DFT results

Within harmonic transition-state theory on r2SCAN+rVV10//rev-vdW-DF2, the reaction cyclo[CH2CH2CH2CH2CHCH]* → cyclo[CH2CH2CH2CHCHCH]* + H* on Al-terminated γ-TiAl(110) (remark: the same calculation in rev-vdW-DF2 missed its lab check on barriers; the slab's lower magnetic state isn't used) is found to have a 200 °C forward rate constant, log10(k/s⁻¹) of 0.8, a 300 °C forward rate constant, log10(k/s⁻¹) of 2.8, a 400 °C forward rate constant, log10(k/s⁻¹) of 4.2, a log10 of the reverse rate constant in s⁻¹ at 300 °C, per site at unit coverages of 1.6 and a log10 of the reaction probability per gas-surface collision at 300 °C of -8.4.
Within harmonic transition-state theory on RPBE//rev-vdW-DF2, the decomposition of surface-bound CH₃CH₂CH₂CH₂ to surface-bound CH₃CH₂CH₂CH and hydrogen adatom on Ru(101̄1) is found to have a 200 °C forward rate constant, log10(k/s⁻¹) of 10.0, a 300 °C forward rate constant, log10(k/s⁻¹) of 10.6, a 400 °C forward rate constant, log10(k/s⁻¹) of 11.0 and a log10 of the reverse rate constant in s⁻¹ at 300 °C, per site at unit coverages of 5.0.
Within harmonic transition-state theory on optB88-vdW//rev-vdW-DF2, cyclo[CH(SiCl₂)CHCHCHCH]_ads → cyclo[CH(SiCl)CHCHCHCH]_ads + Cl_ads at the Ni/Si-terminated NiSi(111) surface (remark: the same calculation in rev-vdW-DF2 missed its lab check on barriers) is found to have a 200 °C forward rate constant, log10(k/s⁻¹) of 12.7, a 300 °C forward rate constant, log10(k/s⁻¹) of 12.9, a 400 °C forward rate constant, log10(k/s⁻¹) of 13.0 and a log10 of the reverse rate constant in s⁻¹ at 300 °C, per site at unit coverages of 10.5.
Within harmonic transition-state theory on rev-vdW-DF2, the reaction Mo(PhEt)2* + O* → Mo(PhEt)* + cyclo[C(CH2CH3)(O)CHCHCHCHCH]* on Mo(321) (PhEt: ethylbenzene) (remark: this method missed its lab check on barriers; close to its periodic image, so may depend on the cell's size; the saddle is only one stage's, and another may be higher; DFT didn't follow the whole path) is found to have a base-10 logarithm of the per-site forward rate constant in s⁻¹ at 200 °C and unit coverages of -13.0, a base-10 logarithm of the per-site forward rate constant in s⁻¹ at 300 °C and unit coverages of -8.6, a base-10 logarithm of the per-site forward rate constant in s⁻¹ at 400 °C and unit coverages of -5.6 and a log10 of the reverse rate constant in s⁻¹ at 300 °C, per site at unit coverages of 1.6.
the RhCl(PF₃)₂* fragmentation step giving RhCl(PF₃)* + PF₃* on a RhAl(110) slab with an Al/Rh mixed termination was studied in harmonic transition-state theory on optB88-vdW//rev-vdW-DF2 (remark: the same calculation in rev-vdW-DF2 missed its lab check on barriers; it probably has a faster way to split; only an estimate, as no saddle converged), where its 200 °C forward rate constant, log10(k/s⁻¹) equals 7.7, its 300 °C forward rate constant, log10(k/s⁻¹) equals 8.7, its 400 °C forward rate constant, log10(k/s⁻¹) equals 9.5, its log10 of the reverse rate constant in s⁻¹ at 300 °C, per site at unit coverages equals 0.8 and its log10 of the reaction probability per gas-surface collision at 300 °C equals 0.0.
Within harmonic transition-state theory on RPBE//rev-vdW-DF2, the reaction SiCl4* → SiCl3* + Cl* on Si-terminated hexagonal MoSi2(10-11) (remark: the reactant is unbound in this method, so this means little) is found to have a 200 °C forward rate constant, log10(k/s⁻¹) of 0.7, a 300 °C forward rate constant, log10(k/s⁻¹) of 2.7 and a 400 °C forward rate constant, log10(k/s⁻¹) of 4.1.
Within harmonic transition-state theory on optB88-vdW//rev-vdW-DF2, the reaction CH3NCH2* → CH3N* + CH2* on Al-terminated Al3Ta(110) (remark: the same calculation in rev-vdW-DF2 missed its lab check on barriers) is found to have a 200 °C forward rate constant, log10(k/s⁻¹) of 4.5, a 300 °C forward rate constant, log10(k/s⁻¹) of 6.2, a 400 °C forward rate constant, log10(k/s⁻¹) of 7.4, a log10 of the reverse rate constant in s⁻¹ at 300 °C, per site at unit coverages of -1.9 and a log10 of the reaction probability per gas-surface collision at 300 °C of 0.0.
the reaction C2H2* → CHC* + H* on Si-terminated Mo3Si(110) was studied in harmonic transition-state theory on r2SCAN+rVV10//rev-vdW-DF2 (remark: the same calculation in rev-vdW-DF2 missed its lab check on barriers), where its 200 °C forward rate constant, log10(k/s⁻¹) equals 5.0, its 300 °C forward rate constant, log10(k/s⁻¹) equals 6.4, its 400 °C forward rate constant, log10(k/s⁻¹) equals 7.4, its log10 of the reverse rate constant in s⁻¹ at 300 °C, per site at unit coverages equals 10.5 and its log10 of the reaction probability per gas-surface collision at 300 °C equals 0.0.
breakdown of CCC already adsorbed on iridium (111) into C2* and adsorbed C was studied in harmonic transition-state theory on optB88-vdW//rev-vdW-DF2 (remark: the same calculation in rev-vdW-DF2 missed its lab check on barriers), where its 200 °C forward rate constant, log10(k/s⁻¹) equals 2.4, its 300 °C forward rate constant, log10(k/s⁻¹) equals 4.3, its 400 °C forward rate constant, log10(k/s⁻¹) equals 5.6 and its log10 of the reverse rate constant in s⁻¹ at 300 °C, per site at unit coverages equals 1.0.
Within harmonic transition-state theory on RPBE//rev-vdW-DF2, the reaction Ni(Me-amd)* + O* → Ni(CH3NC(CH3)NCH2)* + OH* on Ni(111) (Me-amd: N,N'-dimethylacetamidinate) is found to have a base-10 logarithm of the per-site forward rate constant in s⁻¹ at 200 °C and unit coverages of -0.3, a base-10 logarithm of the per-site forward rate constant in s⁻¹ at 300 °C and unit coverages of 2.0, a base-10 logarithm of the per-site forward rate constant in s⁻¹ at 400 °C and unit coverages of 3.6 and a log10 of the reverse rate constant in s⁻¹ at 300 °C, per site at unit coverages of 0.0.
the reaction Mo((CH3)3CN)2(N(CH3)2)2(NH2)* → Mo((CH3)3CN)2(HN(CH3)2)(N(CH3)2)(NH)* on Mo/N-terminated β-Mo2N(001) was studied in harmonic transition-state theory on RPBE//rev-vdW-DF2 (remark: the program warned about an electronic state; a much lower path may exist), where its 200 °C forward rate constant, log10(k/s⁻¹) equals 0.9, its 300 °C forward rate constant, log10(k/s⁻¹) equals 3.3, its 400 °C forward rate constant, log10(k/s⁻¹) equals 5.0 and its log10 k_r (s⁻¹) for the reverse reaction at 300 °C equals 3.7.
Al(CH₃)ClF* → Al(CH₃)F* + Cl* on the Al-terminated Al₃Ti(110) surface was studied in harmonic transition-state theory on rev-vdW-DF2 (remark: this method missed its lab check on barriers), where its 200 °C forward rate constant, log10(k/s⁻¹) equals 10.3, its 300 °C forward rate constant, log10(k/s⁻¹) equals 10.8, its 400 °C forward rate constant, log10(k/s⁻¹) equals 11.1, its log10 of the reverse rate constant in s⁻¹ at 300 °C, per site at unit coverages equals 12.5 and its log10 of the reaction probability per gas-surface collision at 300 °C equals 0.0.
Within harmonic transition-state theory on r2SCAN+rVV10//rev-vdW-DF2, the reaction SiFI3* → SiFI2* + I* on Si-terminated tetragonal WSi2(112) (remark: the same calculation in rev-vdW-DF2 missed its lab check on barriers; the saddle is mainly another motion than the bond's breaking) is found to have a 200 °C forward rate constant, log10(k/s⁻¹) of 8.6, a 300 °C forward rate constant, log10(k/s⁻¹) of 9.3, a 400 °C forward rate constant, log10(k/s⁻¹) of 9.8 and a log10 of the reaction probability per gas-surface collision at 300 °C of -1.7.
Within harmonic transition-state theory on optB88-vdW//rev-vdW-DF2, the reaction CH3C(C)CH2* + O* → CH3C(C)CH* + OH* on W(110) (remark: the same calculation in rev-vdW-DF2 missed its lab check on barriers) is found to have a base-10 logarithm of the per-site forward rate constant in s⁻¹ at 200 °C and unit coverages of 0.4, a base-10 logarithm of the per-site forward rate constant in s⁻¹ at 300 °C and unit coverages of 2.6, a base-10 logarithm of the per-site forward rate constant in s⁻¹ at 400 °C and unit coverages of 4.2 and a log10 of the reverse rate constant in s⁻¹ at 300 °C, per site at unit coverages of 8.6.
Within harmonic transition-state theory on rev-vdW-DF2, the reaction HCOOH* → HCOO* + H* on Rh(111) precovered with 4.0 C per nm² (1.01 nm² cell) (remark: this method missed its lab check on clean surfaces' barriers) is found to have a 200 °C forward rate constant, log10(k/s⁻¹) of 7.3, a 300 °C forward rate constant, log10(k/s⁻¹) of 8.2, a 400 °C forward rate constant, log10(k/s⁻¹) of 8.9 and a log10 of the reverse rate constant in s⁻¹ at 300 °C, per site at unit coverages of 6.4.
Within harmonic transition-state theory on RPBE//rev-vdW-DF2, CHOH* decomposition to HCO* + H* on the Si termination of C49-TiSi₂(021) in the a < c < b cell setting is found to have a 200 °C forward rate constant, log10(k/s⁻¹) of 10.9, a 300 °C forward rate constant, log10(k/s⁻¹) of 11.3, a 400 °C forward rate constant, log10(k/s⁻¹) of 11.6 and a log10 of the reverse rate constant in s⁻¹ at 300 °C, per site at unit coverages of 4.0.
Within harmonic transition-state theory on optB88-vdW//rev-vdW-DF2, the reaction cyclo[CH2CHCHCHCHCHCHCH]* → cyclo[CCH2CHCHCHCHCHCH]* + H* on Si-terminated PtSi(011) (axes b < a < c) (remark: the same calculation in rev-vdW-DF2 missed its lab check on barriers) is found to have a 200 °C forward rate constant, log10(k/s⁻¹) of 3.5, a 300 °C forward rate constant, log10(k/s⁻¹) of 5.3, a 400 °C forward rate constant, log10(k/s⁻¹) of 6.6 and a log10 of the reverse rate constant in s⁻¹ at 300 °C, per site at unit coverages of 0.8.
cleavage of SiH₂CH₂CHCH₂* into CH₂CHCH₂* and SiH₂* on MnP-type RhSi(011) terminated by Si (axis convention b < a < c) was studied in harmonic transition-state theory on rev-vdW-DF2 (remark: this method missed its lab check on barriers; no saddle, as the path falls straight to the products), where its 200 °C forward rate constant, log10(k/s⁻¹) equals 9.3, its 300 °C forward rate constant, log10(k/s⁻¹) equals 10.2, its 400 °C forward rate constant, log10(k/s⁻¹) equals 10.8 and its log10 of the reverse rate constant in s⁻¹ at 300 °C, per site at unit coverages equals 9.4.
Within harmonic transition-state theory on RPBE//rev-vdW-DF2, SiF₃I* → SiF₂I* + F* on the Si-terminated TaSi₂(101̄2) surface (remark: a lower path, on which other bonds change too, may exist; the reactant is unbound in this method, so this means little) is found to have a 200 °C forward rate constant, log10(k/s⁻¹) of 0.7, a 300 °C forward rate constant, log10(k/s⁻¹) of 2.7 and a 400 °C forward rate constant, log10(k/s⁻¹) of 4.1.
SiCl₃* → SiCl₂* + Cl* on the Si-terminated NbSi₂(101̄2) surface was studied in harmonic transition-state theory on RPBE//rev-vdW-DF2, where its 200 °C forward rate constant, log10(k/s⁻¹) equals 10.4, its 300 °C forward rate constant, log10(k/s⁻¹) equals 10.7, its 400 °C forward rate constant, log10(k/s⁻¹) equals 11.0 and its log10 of the reverse rate constant in s⁻¹ at 300 °C, per site at unit coverages equals 6.8.
Within harmonic transition-state theory on rev-vdW-DF2, the reaction cyclo[CH2CH2CH2CHCH2CH2CHCH]* → cod* + H* on Al-terminated θ-CuAl2(001) (cod: 1,5-cyclooctadiene) (remark: this method missed its lab check on barriers; the surface itself rearranges) is found to have a 200 °C forward rate constant, log10(k/s⁻¹) of 1.6, a 300 °C forward rate constant, log10(k/s⁻¹) of 3.6, a 400 °C forward rate constant, log10(k/s⁻¹) of 5.0 and a log10 of the reverse rate constant in s⁻¹ at 300 °C, per site at unit coverages of 5.9.
the bond-breaking step that turns adsorbed AlF₃ into adsorbed AlF₂ plus fluorine adatom on Al/Co-terminated CoAl(110) was studied in harmonic transition-state theory on r2SCAN+rVV10//rev-vdW-DF2 (remark: the same calculation in rev-vdW-DF2 missed its lab check on barriers; the slab's lower magnetic state isn't used), where its 200 °C forward rate constant, log10(k/s⁻¹) equals 7.5, its 300 °C forward rate constant, log10(k/s⁻¹) equals 8.5, its 400 °C forward rate constant, log10(k/s⁻¹) equals 9.2, its log10 of the reverse rate constant in s⁻¹ at 300 °C, per site at unit coverages equals 11.8 and its log10 of the reaction probability per gas-surface collision at 300 °C equals 0.0.
Within harmonic transition-state theory on RPBE//rev-vdW-DF2, the bond-breaking step that turns adsorbed SiClCH₂CHCH₂ into adsorbed SiCH₂CHCH₂ plus chlorine adatom on Co/Si-terminated CoSi(100) (remark: close to its periodic image, so may depend on the cell's size) is found to have a 200 °C forward rate constant, log10(k/s⁻¹) of 9.1, a 300 °C forward rate constant, log10(k/s⁻¹) of 9.8, a 400 °C forward rate constant, log10(k/s⁻¹) of 10.3 and a log10 of the reverse rate constant in s⁻¹ at 300 °C, per site at unit coverages of 11.0.
Within harmonic transition-state theory on rev-vdW-DF2, the reaction Al(iPr-amd)(CH3)2* → Al(iPr-amd)(CH3)* + CH3* on Cu(111) (iPr-amd: N,N'-diisopropylacetamidinate) (remark: this method missed its lab check on barriers) is found to have a 200 °C forward rate constant, log10(k/s⁻¹) of 3.2, a 300 °C forward rate constant, log10(k/s⁻¹) of 4.5, a 400 °C forward rate constant, log10(k/s⁻¹) of 5.5, a log10 of the reverse rate constant in s⁻¹ at 300 °C, per site at unit coverages of 4.5 and a log10 of the reaction probability per gas-surface collision at 300 °C of -6.1.
the reaction CH2CH(O)CH2NC* → CH2CHCH2NC* + O* on Ni-terminated δ-Ni2Si(100) (axes b < a < c) was studied in harmonic transition-state theory on rev-vdW-DF2 (remark: this method missed its lab check on barriers), where its 200 °C forward rate constant, log10(k/s⁻¹) equals 8.3, its 300 °C forward rate constant, log10(k/s⁻¹) equals 9.2, its 400 °C forward rate constant, log10(k/s⁻¹) equals 9.8 and its log10 of the reverse rate constant in s⁻¹ at 300 °C, per site at unit coverages equals 1.9.
the bond-breaking step that turns adsorbed IrHF₅ into adsorbed IrF₅ plus hydrogen adatom on Al/Ir-terminated IrAl(110) was studied in harmonic transition-state theory on RPBE//rev-vdW-DF2, where its 200 °C forward rate constant, log10(k/s⁻¹) equals 12.2, its 300 °C forward rate constant, log10(k/s⁻¹) equals 12.4, its 400 °C forward rate constant, log10(k/s⁻¹) equals 12.5 and its log10 of the reverse rate constant in s⁻¹ at 300 °C, per site at unit coverages equals 2.6.
Within harmonic transition-state theory on r2SCAN+rVV10//rev-vdW-DF2, the dissociation of HCN* into CN* and H* on N-terminated ε-TaN(101̄1) (remark: the same calculation in rev-vdW-DF2 missed its lab check on barriers) is found to have a 200 °C forward rate constant, log10(k/s⁻¹) of 2.5, a 300 °C forward rate constant, log10(k/s⁻¹) of 4.4, a 400 °C forward rate constant, log10(k/s⁻¹) of 5.8, a log10 of the reverse rate constant in s⁻¹ at 300 °C, per site at unit coverages of 3.9 and a log10 of the reaction probability per gas-surface collision at 300 °C of 0.0.
Within harmonic transition-state theory on r2SCAN+rVV10//rev-vdW-DF2, the splitting of CH₂NH₂* into CH₂* and NH₂* on the silicon-terminated (021) face of ZrSi₂ (c the shortest axis, b the longest) (remark: the same calculation in rev-vdW-DF2 missed its lab check on barriers) is found to have a 200 °C forward rate constant, log10(k/s⁻¹) of -4.2, a 300 °C forward rate constant, log10(k/s⁻¹) of -1.1, a 400 °C forward rate constant, log10(k/s⁻¹) of 1.0 and a log10 of the reverse rate constant in s⁻¹ at 300 °C, per site at unit coverages of -10.7.